DFT results

Task: estimate the HSE06 hybrid DFT result for an interstitial O2 molecule in amorphous In-Ga-Zn oxide (In:Ga:Zn = 2:3:1) (at a site beside a void where it rests at charge 0 as a triplet O2 molecule, with O bonded to In at 2.56 Å, and O bonded to no metal) (remark: a learned potential made the glass; not checked against measurements, and a related check on crystals missed; one site in one model).
Answer: effective Hubbard correlation energy U of the defect -0.21 eV

Task: estimate the HSE06 (relaxed in HSE06) result for N_O in amorphous In-Ga-Zn-O (In:Ga:Zn = 1:1:2) (at an O site originally bonded to Zn at 1.96 Å, Zn at 1.97 Å, Zn at 2.12 Å, In at 2.17 Å) (remark: a learned potential made the glass; not checked against measurements, and a related check on crystals missed; one site in one model).
Answer: effective Hubbard correlation energy U of the defect 0.89 eV